DFT results

When SiH$_3$SiH$_2$_ad on the Si termination of tetragonal WSi$_2$(112) already bearing F adatoms at an areal density of 16.9 nm⁻² (lateral cell area: 1.24 nm²) is calculated with rev-vdW-DF2 (remark: the surface itself rearranges; the layer rearranges into a lower form than its reference; may include a further rebuilding of the surface), the shortest adsorbate-surface Si-Si bond length is 2.42 angstrom, the longest silicon-hydrogen bond length in the adsorbate is 1.50 angstrom and the length of the Si–Si bond in the adsorbed state is 2.35 angstrom.